When Al₃GaO₄ [C2] (+1% (001) biaxial strain) is calculated with r2SCAN (remark: doubtful), the electron effective mass is 0.87 electron masses.
We ran r2SCAN on Mg₆SSeTe₄ [P3m1] (+1.12% shear, axes [0001] and [11-20]) and found that its electron effective mass is 0.28 electron masses.
When C₇H₈Cl₂O₄ [C2] (under 8 GPa) is calculated with r2SCAN+D3(BJ) (remark: doubtful), the electron effective mass is 3.76 electron masses.
We ran r2SCAN on ZnGa₂SnO₆ [R3] and found that its electron effective mass is 0.23 electron masses.
When MgBi₂O₄ [C2/m] (under 6 GPa) is calculated with LAK, the electron effective mass is 0.70 electron masses.
We ran rVV10 on C₆H₄ClAs₃ [P-1] and found that its electron effective mass is 0.75 electron masses.
When Y₆WO₁₂ [R-3] (uniaxial ε_[0001] = +2%, ε⊥ = 0) is calculated with PBEsol (remark: doubtful), the electron effective mass is 5.03 electron masses.
When LiScHf₂O₆ [R3] (at the lattice parameters of LiScPb₂O₆) is calculated with PBEsol, the electron effective mass is 1.82 electron masses.
We ran mTASK on AsNO [Cc] and found that its electron effective mass is 0.76 electron masses.
We ran LDA on CSe2 [P42/mnm] (at 3 GPa) and found that its electron effective mass is 0.68 electron masses.
When InSiO₃ [P-31m] (uniaxial [1-100] strain of -2%) is calculated with mBJ, the electron effective mass is 0.46 electron masses.
When CoMnF₆ [R-3] is calculated with r2SCAN, the electron effective mass is 4.72 electron masses.
When zirconium trisulphide [P2₁/m] (+6.75% shear, axes [001] and [010]) is calculated with r2SCAN, the electron effective mass is 0.71 electron masses.
When SrTiO3 (phase not stated) is measured, the electron mass is 4.9 m_e (5.3e+20 carriers per cm³, 4.2 K, density-of-states, all ellipsoids, n-type hydrogen-reduced, magnetic susceptibility). We ran PBEsol on strontium titanium oxide [I4/m] (+2% (001) biaxial strain) (remark: doubtful) and found that its electron effective mass is 1.92 electron masses.
We ran r2SCAN on C10H20MgO12 [P-1] (at 1.5 GPa) and found that its electron effective mass is 1.98 electron masses.
We ran r2SCAN on MgPb3Sn2Se6 [P3m1] (remark: doubtful: the gap is so narrow that the bands may be inverted) and found that its electron effective mass is 0.23 electron masses.
When Li₂HCl [R-3m] (+3% (0001) biaxial strain, out-of-plane dimension fixed) is calculated with PBEsol, the electron effective mass is 0.47 electron masses.
We ran LAK on ScAl₂GaN₄ [Cmmm] and found that its electron effective mass is 0.58 electron masses.
When K₆GaBAs₄ [C2] is calculated with r2SCAN, the electron effective mass is 0.38 electron masses.
When Ga₂S₂Te [I4₁md] (-2% (110) biaxial strain) is calculated with r2SCAN (remark: doubtful), the electron effective mass is 0.41 electron masses.
When PbH₄ [I-43m] is calculated with r2SCAN+D3(BJ), the electron effective mass is 3.22 electron masses.
We ran r2SCAN on Al3BP4 [R3m] (remark: doubtful) and found that its electron effective mass is 0.22 electron masses.
We ran PBEsol on Ba2PbTe3 [P-3m1] (+2% biaxial strain in the (0001) plane, other dimensions held) and found that its electron effective mass is 0.24 electron masses.
We ran PBEsol on NaLiBeGeSe₄ [I-4] (uniaxial [001] strain of +1%) and found that its electron effective mass is 0.65 electron masses.
We ran HSE06 on Na₂HgSnSSe₃ [Cm] and found that its electron effective mass is 0.17 electron masses.
We ran MS2 on MgInCl₅ [Immm] and found that its electron effective mass is 0.43 electron masses.
We ran LDA on C₃I₃N₃ [R-3c] (under 1.5 GPa) and found that its electron effective mass is 0.70 electron masses.
We ran PBEsol on RbAlS2 [Ama2] and found that its electron effective mass is 0.36 electron masses.
We ran PBEsol on Rb₂CaHgF₆ [Fm-3m] and found that its electron effective mass is 0.64 electron masses.
Measurements on unstrained C (diamond, Fd-3m) find an electron mass of 0.386 m_e (single crystal, conductivity, time-resolved cyclotron resonance). We ran SCC-DFTB (tight binding) on C [C2/m] (+0.5% uniaxial strain along [100]) and found that its electron effective mass is 0.85 electron masses.
When In2GaSe2S [P3m1] (at 0.5 GPa) is calculated with HLE17, the electron effective mass is 0.18 electron masses.
When Ta₂MoO₈ [Cmm2] (+2.4% (100) biaxial strain) is calculated with PBEsol (remark: doubtful: the k-points may have missed a band edge, or a crossing of bands), the electron effective mass is 2.96 electron masses.